Simulation summary

Q: What does PBEsol give for a neutral As-on-Li antisite in Li2CaZrAs4 in P4mm (32-atom cell)?
A: The density of states within about 0.4 eV of the Fermi level is 0.262 states/eV per atom.

Q: What does r2SCAN+SOC give for a neutral Hf vacancy in HfZrTi2N4 in P4/mmm (32-atom cell)?
A: The density of states within about 0.4 eV of the Fermi level is 0.344 states/eV per atom.

Q: What does PBEsol give for Se substituting for Te in Pd7GaAs2Te2 in I4/mmm (1 in 4)?
A: The density of states within about 0.4 eV of the Fermi level is 0.323 states/eV per atom.

Task: estimate the r2SCAN result for an Ag_{Pt} center in Mg4Pt2PdAu in R-3m, #166 (1 in every 8 substituted).
Answer: density of states within about 0.4 eV of the Fermi level 0.313 states/eV per atom

Task: estimate the HSE06 result for a Bi_{Zr} center in ZrWMo2S8 in P3m1, #156 (1 in every 4 substituted).
Answer: density of states within about 0.4 eV of the Fermi level 0.101 states/eV per atom

Q: What does rVV10 give for a Ca_{Pu} center in PuNiGa in P31m, #157 (1 in every 9 substituted) (remark: not the ground state)?
A: The density of states within about 0.4 eV of the Fermi level is 1.812 states/eV per atom, the spin polarisation near the Fermi level is 67.92 %, the net spin moment of the cell is 39.42 μB and the largest spin moment on one atom is 4.939 μB.

Q: What does HSE12s give for Mg3Y3IrPt2 in P31m, #157?
A: The density of states within about 0.4 eV of the Fermi level is 0.572 states/eV per atom.

Q: What does r2SCAN+rVV10 give for Sr2TaNbO6 in Fm-3m, #225?
A: The density of states within about 0.4 eV of the Fermi level is 0.252 states/eV per atom.

Task: estimate the mBEEF result for Ta6PdPt in Pm-3, #200 (remark: doubtful: the average over energy may be far from the value at the Fermi level itself, and can even change the other way).
Answer: density of states within about 0.4 eV of the Fermi level 0.922 states/eV per atom

Task: estimate the PBEsol result for a S_{N} center in Al4NPAs2 in Pmm2, #25 (1 in every 4 substituted).
Answer: density of states within about 0.4 eV of the Fermi level 0.090 states/eV per atom

Task: estimate the LDA result for MoAl5 in R-3c, #167.
Answer: density of states within about 0.4 eV of the Fermi level 0.271 states/eV per atom

Task: estimate the r2SCAN result for a Rh_{Ti} center (11-fold site) in omega-phase Ti (1 in every 36 substituted).
Answer: density of states within about 0.4 eV of the Fermi level 1.073 states/eV per atom

Q: What does PBEsol give for Ta substituting for Zr in Zr4NbGa3 in I4/mcm (6.25% Ta)?
A: The density of states within about 0.4 eV of the Fermi level is 0.924 states/eV per atom.

Task: estimate the HSE06 result for a neutral V_{Ca} center in ordered Sr0.5Ca0.5Ag in Pmma, #51 (supercell size: 32 atoms).
Answer: density of states within about 0.4 eV of the Fermi level 0.464 states/eV per atom

Task: estimate the HISS result for Ba7LaBi2Se4 in P1, #1 (middle dopant–dopant configuration).
Answer: density of states within about 0.4 eV of the Fermi level 0.574 states/eV per atom

Q: What does HSE06 give for Ti4MoSi3 in Cmmm, #65?
A: The density of states within about 0.4 eV of the Fermi level is 0.554 states/eV per atom.